Simulation summary

Compound & Space group & Case & Method & Remark & Result \\
\hline
orthorhombic La$_4$C$_2$Cl$_5$ & Immm, No. 71 & r2SCAN-optimized geometry with lattice parameters a < b < c & r²SCAN + Boltzmann transport with a constant mean free path & not checked against measurements; without dispersion, so weakly bound layers or chains may lie too far apart & Δρ$_⊥$/ρ$_0$ (orbital, averaged over three axes, Bλ = 100 T·nm) 0.88 %; Δρ$_⊥$/ρ$_0$ (orbital, averaged over three axes, Bλ = 1000 T·nm) 52 %; orbital magnetoresistance with field parallel to current (average of three axes, B times mean free path = 100 T nm) 0.40 %; orbital magnetoresistance with field parallel to current (average of three axes, B times mean free path = 1000 T nm) 8.0 % \\
clean amorphous InGaZnO$_4$ & - & O atom (bonded to H and C, and to Zn of the surface; donating an H bond to O) of intact adsorbed MeOH, surface concentration Γ = 0.86 nm⁻² & r²SCAN+rVV10 & one small patch, and a learned potential made the glass & bond distance R(O–H) 1.02 angstrom; bond distance R(O–C) 1.44 angstrom; O–Zn bond length to the surface 2.02 angstrom; H···O distance of the donated hydrogen bond 1.62 angstrom; z − z(top heavy atom of the adsorbate-free surface) 0.2 angstrom \\
MgO & Fm-3m & Ba on Mg's site, with the pure elements as reservoirs & hybrid DFT (HSE06) & not checked against measurements & defect formation energy E^f for a mid-gap Fermi level 5.78 eV; energetically most favorable charge state, Fermi level halfway between VBM and CBM 0.00 e; charge-state +1 formation energy (E$_F$ at the VB maximum) 5.22 eV; charge-state 0 formation energy (E$_F$ at the VB maximum) 5.78 eV \\
cyclo[C(CC)CHCHC(CH)CHCH] adsorbed on Ru(0001) & - & - & rev-vdW-DF2 & - & d$_{min}$(C–Ru), adsorbate C to surface Ru 1.99 angstrom; longest intra-adsorbate C-C bond length 1.48 angstrom \\
interstitial H in amorphous In-Ga-Zn oxide (In:Ga:Zn = 2:1:1) & - & charge +1, as a hydroxyl whose O is bonded to Zn at 2.06 Å, In at 2.22 Å, In at 2.29 Å, with the next O 1.47 Å from H & DFT (r2SCAN) & a learned potential made the glass; this method's wavenumbers just missed their lab check & harmonic O-H stretching frequency 2314 cm⁻¹; O-H bond length 1.040 angstrom; net atomic charge of H from Bader analysis 0.62 e \\
bare W(110) versus amorphous Si3N4 with 4.3 NH2 and 4.3 NH per nm² & - & initial uptake of (cyclopentadienyl)trimethoxohafnium after the inhibitor (dimethylamino)trimethylsilane (100 Pa; a full layer wherever it stays), precursor at 10 Pa & transition-state theory on rev-vdW-DF2//r²SCAN+rVV10 (no better than guessing on published processes) & this method missed its lab check on sticking probabilities; first steps on ideal surfaces, not a film's selectivity; one patch of a glass that a learned potential made; the slab has a lower form; this approach missed its lab check on selectivity; uptake on W(110) is rough & base-10 logarithm of the uptake rate on W(110) relative to Si$_3$N$_4$ at 150 °C -9.9; base-10 logarithm of the uptake rate on W(110) relative to Si$_3$N$_4$ at 250 °C -8.6; base-10 logarithm of the uptake rate on W(110) relative to Si$_3$N$_4$ at 350 °C -7.6 \\
SiH4 adsorbed on hydroxylated tetragonal SrTiO3(001), SrO-ended, with 3.3 OH that bridge two Sr and 3.3 lattice OH per nm² & - & coverage 0.83 per nm², intact & r²SCAN+rVV10 & the real surface's reconstruction is left out; the surface is metastable, as it has a lower form & adsorption-induced deformation energy of the surface 0.82 eV; ΔE$_{def}$ of the adsorbate 2.11 eV; adsorbate-surface interaction energy E$_{int}$ at the adsorbed geometry -4.18 eV; non-local van der Waals contribution to the adsorption energy -0.25 eV; zero-point energy change upon adsorption (ΔZPE) 0.11 eV; highest harmonic ν̃ of the adsorbate 1969 cm⁻¹ \\
the gas-phase dissociative electron attachment e⁻ + Te(SiH3)Cl → Te(SiH3) + Cl⁻ & - & - & B2GP-PLYP-D3(BJ)//ωB97X-D3(BJ) & not checked against measurements & thermochemical threshold E$_{th}$(0 K) -1.06 eV \\
cubic NiSi$_2$ (nickel disilicide) & Fm$\bar{3}$m, No. 225 & boron atoms randomly occupying silicon lattice sites, Si-site fraction 18%, overall site fraction 12.1/100 & r²SCAN on PBEsol geometries & - & approximate Ni share of the projected DOS at the Fermi level 66 %; approximate Si share of the projected DOS at the Fermi level 26 %; approximate B share of the projected DOS at the Fermi level 8 % \\
V_O defect in amorphous In-Ga-Zn oxide, In/Ga/Zn = 3/1/1 & - & - & hybrid DFT (HSE06) & a learned potential made the glass; not checked against measurements & standard deviation over sites of the lowest single-hop vacancy migration barrier, charge +2 0.32 eV \\
an antiparallel bilayer of PtS2 midway between AbC AcB and AbC BaC stacking & - & at +2% biaxial strain, sites lettered from the bottom, anions in capitals & optB86b-vdW & not checked against measurements; sensitive to the choice of valence shells & relative stacking energy (AbC AcB set to zero) 27.06 meV per unit cell; perpendicular distance between facing atomic planes of neighbouring layers 2.890 angstrom \\
gas-phase electron-impact dissociative ionization InCl(NH$_2$) + e⁻ → Cl⁺ + In(NH$_2$) + 2e⁻ & - & - & ωB97M-V//ωB97X-D3(BJ) & not checked against measurements & thermochemical threshold E$_{th}$(0 K) 15.26 eV \\